Calculated properties

vdW-DF2 gives Mn3PdNi4 (I4/mmm) a magnetization M of 0.65 μB per atom.

rMS-RPBEl predicts that Mn3GaVSe8 (R3m) (remark: doubtful) has a magnetization M of 0.54 μB per atom.

PBEsol gives C15 YCo2 (+1.6% biaxial strain in the (111) plane, other dimensions held) a magnetization M of 0.60 μB per atom. When unstrained YCo2 (amorphous) is measured, the saturation moment per atom is 1.07 μB (per Co atom, extrapolated to 0 K).

r2SCAN predicts that Fe3Co4Mn3 (P3m1) has a magnetization M of 2.68 μB per atom.

LDA predicts that Mn3Sn2 (Pnma) (+5.4% shear strain between [100] and [010]) has a magnetization M of 1.20 μB per atom.

PBEsol predicts that Ru4IrCo (P3m1) (-2.4% uniaxial strain along [11-20], other dimensions held) has a magnetization M of 0.20 μB per atom.

PBEsol predicts that FePt3Ni12 (P4/mmm) (at 2 GPa) has a magnetization M of 0.72 μB per atom.

r2SCAN predicts that Mn2ZnC (R-3m) has a magnetization M of 1.25 μB per atom.